DFT results

Within r2SCAN, the K_B defect in c-boron nitride is found to have a nearest-neighbour K–N distance, charge state +2 of 1.92 Å, an off-centre displacement of the K atom at charge +2 of 0.25 Å, a nearest-neighbour K–N distance, charge state +1 of 1.99 Å, an off-centre displacement of the K atom at charge +1 of 0.04 Å, a nearest-neighbour K–N distance, charge state -1 of 1.92 Å and an off-centre displacement of the K atom at charge -1 of 0.30 Å.